DFT results

AlH(CH$_3$)$_2$* → Al(CH$_3$)$_2$* + H* step on a NiAl(110) slab with Al/Ni termination and 3.0 Me-amd per nm² already adsorbed, 1.64 nm² cell, Me-amd: N,N'-dimethylacetamidinate / harmonic transition-state theory on RPBE//rev-vdW-DF2 / lg(k$_{rev}$/s⁻¹) at 300 °C, site-normalised, unit coverages 6.7 / log10 of the reactive sticking probability at 300 °C, assuming no blocking by the layer -19.2
B1 PbS, Cd substituting for Pb (Cd$_\text{Pb}$) / HSE06 hybrid DFT / shortest Cd–S bond length, q = 0 2.78 Å / magnitude of the Cd displacement from its lattice site for defect charge 0 0.01 Å
rutile GeO$_2$ (P4$_2$/mnm, #136), Cd substituting for Ge (Cd$_\text{Ge}$), total spin moment of 1 μB in the -1 charge state and 0 μB in the -2 charge state / DD-r2SCAN (remark: such values missed their lab check) / free-to-bound emission linewidth at 0 K (electron capture in charge state -1) 0.60 eV / full width at half maximum of the emission band at 0 K for hole capture at charge -2 0.55 eV
amorphous In-Ga-Zn oxide (In:Ga:Zn = 2:1:3), Zn atom (bonded to 4 O; to 5 O without the defect; 2.42 Å from the defect) at interstitial H (charge -1; as H on metal; nearest metals Zn at 1.6 Å, In at 1.9 Å, Zn at 2.4 Å, Zn at 2.5 Å and Ga at 2.9 Å) / r2SCAN meta-GGA (remark: not checked against measurements; a learned potential made the glass; usually not the lowest form at this charge; without the cell's charged background, about 0.2 eV higher per unit of positive charge; with the core hole its sign may differ) / Zn 1s binding energy shift in the initial-state approximation, relative to the Zn mean in the pristine film -0.18 eV / Zn 1s binding energy shift in the initial-state approximation, relative to the same atom without the defect 0.40 eV
HBr adsorbed on fluorinated bixbyite Y2O3(111), with 9.3 F per nm², coverage 0.52 per nm², intact / rev-vdW-DF2//r2SCAN+rVV10 (remark: not checked against measurements; partly dissociated, with a bond stretched by over 18%; one of several forms of this termination; at best metastable, as a reacted form is lower in r2SCAN+rVV10; a bond of the surface opens) / binding energy to the surface (negative if bound) -0.39 eV
alpha-Al2O3 (R-3c), interstitial Ir, in its lowest form at each charge / r2SCAN meta-GGA (remark: the same atoms are lower as another defect; not checked against measurements) / relaxation volume in charge state +3 with the Fermi level at the valence band maximum 20.4 Å3 / relaxation volume for q = +3, E$_F$ at the CBM 44.3 Å3 / slope of defect formation energy vs. (001) biaxial tensile strain, charge state +3, Fermi level at VBM -46 meV/% / strain derivative of the defect formation energy under uniaxial tension along [100], charge state +3, Fermi level at the VBM -16 meV/%
low-cristobalite SiO$_2$(101) (single-silanol coverage: 4.9 nm⁻²), band of the torsion of OH bonded to Hf (the lower in wavenumber of 2 such; one mode per cell) at the reacting site after the step O-Hf(C5H5)(NMe2)(OH)* + H2O → O-Hf(C5H5)(OH)2* + HNMe2 (earlier: HfCp(NMe2)3 binds at O-H and loses NMe2 as HNMe2, then H2O replaces the grafted group's NMe2 with OH, releasing HNMe2), lateral cell size 1.6 nm² / GGA-PBEsol (remark: not checked against measurements; the product may have lower forms; less sure, as it couples to atoms that were held) / I$_{IR}$ per cell (E ⊥ surface) 33 km/mol
free-standing monolayer 1H-MoSe2 with one Se vacancy in the upper face, in a periodic sheet of 80 atoms / r2SCAN+rVV10 / theoretical gap between the filled and empty levels at Γ 1.18 eV
3C-SiC (F-43m), B on C's site, net spin 2 μB at charge +1 and 1 μB at charge 0 / HISS (remark: this method missed its lab check) / (0/+1) defect level above the top of the valence band 0.33 eV / (0/+1) defect level below the bottom of the conduction band 2.42 eV
WSi2 (I4/mmm), S trapped at a vacancy of W, S next to 5 Si / r2SCAN meta-GGA (remark: not checked against measurements) / vacancy trapping energy of interstitial sulfur neglecting zero-point energy (positive when trapping is favorable) 5.11 eV / interstitial S–vacancy binding energy including zero-point energy (positive = attractive) 5.14 eV
clean tantalum (110) surface, ordered monolayer of the amine C18H39N (R-NH2 → RNH2*, R = octadecyl), surface density 4.35 molecules per nm², 1 in each cell / rev-vdW-DF2 (remark: this kind of calculation missed its lab check; such changes were mostly too negative) / work function shift relative to the uncoated surface -2.78 eV
tetragonal NTi$_2$ (P4$_2$/mnm, #136), vanadium diffusing by the vacancy mechanism, on the Ti sublattice, in a pair with one Ti vacancy / PBEsol on r2SCAN geometries / magnetic moment of V at the transition state 0 Bohr magnetons